Calculated properties

the gas-phase reaction AlH2Me → AlH + CH4 by transition-state theory on PBE0-D3(BJ) (remark: not checked against measurements) → log10(k∞/s⁻¹) at 200 °C -19.1, log10(k∞/s⁻¹) at 300 °C -13.4, log10(k∞/s⁻¹) at 400 °C -9.4
the gas-phase reaction TaF4(NMe2) → TaHF4 + MeN=CH2 by transition-state theory on ωB97M(2)//PBE0-D3(BJ) (remark: not checked against measurements; the saddle lies below the separated products) → log10(k∞/s⁻¹) at 400 °C -1.4